Simulation summary

1. NaIn2Br3 (#71): DFT-r2SCAN mass per unit volume 4.136 g/cc, average nearest-neighbour interatomic distance 3.085 Å, lattice parameter a 4.329 Å, unit cell dimension b 6.398 Å, unit cell dimension c 14.27 Å, mean distance between the bromine site and the 6 closest atoms 3.219 Å